Calculated properties

r2SCAN+rVV10 predicts that a top La atom (originally bonded to 8 Cl) carrying 1 acnac (the surface has 1 Cl fewer; acnac = 4-iminopent-2-en-2-olate) on LaCl3(10-10) (1.96 nm² cell) has a net Bader charge on the La atom of 2.17 e, a total Bader charge of the ligands of -0.65 e, a Δz of the La atom (positive outward) of -0.04 Å, a minimum bond length of the La atom to the surface of 2.89 Å and a remaining surface coordination of the La atom, ligands excluded of 7.